Calculated properties

CAM-B3LYP predicts that Ca<sub>4</sub>Sc<sub>2</sub>Ga<sub>4</sub>O<sub>13</sub> (I-42m, #121) (remark: doubtful: it includes the strain energy of another functional's geometry) has a mixing enthalpy with respect to I-43m Ca<sub>4</sub>Sc<sub>6</sub>O<sub>13</sub> and I-43m Ca<sub>4</sub>Ga<sub>6</sub>O<sub>13</sub> of 4.368 meV per atom.